First-principles data

crystal & case & functional & remark & result \\
\hline
vacant O site in amorphous In–Ga oxide (In:Ga = 1:2) & model 7 (180 atoms/cell) & DD-PBE0 + transition-state theory with r2SCAN prefactors & a learned potential made the glass; not checked against measurements & log10 of the diffusivity's Arrhenius prefactor in cm²/s (charge +2, 100 to 400 °C) -0.8 \\
H_i defect in amorphous Ga-Zn oxide, cation ratio Ga:Zn = 1:5 & model 1 (150 atoms/cell) & r2SCAN + transition-state theory & a learned potential made the glass; the activation energy is too high, to judge by measurements & log10 of the diffusivity's Arrhenius prefactor in cm²/s (charge +1, 100 to 400 °C) -0.6 \\